Simulation summary

## LuBi3O6 (space group R-3)
DFT (r2SCAN) results
effective mass of holes in the a–b plane: 1.6 m₀
hole mass parallel to the c-axis: 4.5 m₀

## Li-exchanged natrolite (Li2Al2Si3O10·2H2O)
DFT (r2SCAN) results
hole mass parallel to the c-axis: 1.8 m₀

## Ba2SmInTe5 (space group Cmc2_1)
r2SCAN+rVV10 results
hole effective mass along the b axis: 0.36 m₀
a-axis hole mass mh,a: 1.5 m₀
hole mass parallel to the c-axis: 2.0 m₀

## RbLiNpSe3 (space group P21/m)
r2SCAN+rVV10 results
hole effective mass along the b axis: 1.5 m₀
effective hole mass mh parallel to [101]: 1.9 m₀

## CaAg5F8 (space group I-4)
DFT (r2SCAN) results
effective mass of holes in the a–b plane: 7.2 m₀

## Li2AgIrF8 (space group Cmmm)
DFT (r2SCAN) results
hole effective mass along the b axis: 8.7 m₀
a-axis hole mass mh,a: 9.9 m₀

## C5H3ClN2O2 (space group P21/c)
r2SCAN+rVV10 results
mh* (2° from a*): 1.4 m₀
hole eff. mass (2° from c): 6.5 m₀
hole effective mass along the b axis: 7.3 m₀

## Rb2CeCl8 (space group C2/m)
r2SCAN+rVV10 results
hole effective mass along the b axis: 3.1 m₀
mh* (2° from a*): 4.0 m₀
hole eff. mass (2° from c): 14 m₀

## PtC8H12S4 (space group P-1)
r2SCAN+rVV10 results
hole effective mass along a direction 8° from [1−1−1]: 0.47 m₀
hole effective mass along a direction 12° from [11−1]: 1.2 m₀
effective hole mass along a direction 18° from the a axis: 2.8 m₀

## NaYMgWO6 (space group P2_1)
DFT (r2SCAN) results
hole effective mass along the b axis: 4.4 m₀
mh* (4° from a*): 12 m₀
hole eff. mass (4° from c): 32 m₀

## Cs2AgCrCl6 (space group P-3m1)
r2SCAN+U+rVV10 results
effective mass of holes in the a–b plane: 12 m₀
hole mass parallel to the c-axis: 20 m₀

## K4La3BiS8 (space group R-3m)
r2SCAN+rVV10 results
effective mass of holes in the a–b plane: 1.4 m₀